DFT results

Within DFT (PBEsol), a (100)-oriented surface of orthorhombic CoFe3 in Pmma, orthorhombic (7.9 Å thick layer) is found to have a density of states within about 0.2 eV of the Fermi level of 0.809 states/eV per atom, a spin polarisation near the Fermi level of -33.20 % and a largest spin moment on one atom of 2.736 μB.